Computed values

Calculations on In at the Ta position (In_Ta) in wolframite-type ScTaO4 (1 in 8) with AM05 yield a total spin magnetic moment of the cell of 1.996 Bohr magnetons and a maximum local spin moment of 0.532 Bohr magnetons. Calculations on As at the Si position (As_Si) (next to 3 Co, 5 Hf and 1 Si) in hafnium cobalt silicide Hf3CoSi3 [C2/m, monoclinic] (1 in 18) with r2SCAN+SOC yield a near-Fermi-level density of states (DOS, window half-width ≈ 0.4 eV) of 0.471 states/eV per atom. Calculations on intermetallic Cu6Pd2Sn3 [C2/m, monoclinic] with r2SCAN+rVV10 yield a near-Fermi-level density of states (DOS, window half-width ≈ 0.4 eV) of 0.278 states/eV per atom and an alloy formation enthalpy from the C2/m parent compounds Pd8Sn3 and Cu8Sn3 of -36.80 meV atom⁻¹. With vdW-DF-cx, we obtain for a (010) film of AgOF (about 10 Å thick (on the ordered crystal's own axes)) (remark: doubtful: the cell's symmetry or starting geometry may have kept it from a lower structure) an E_vac − E_VBM of 5.6 eV.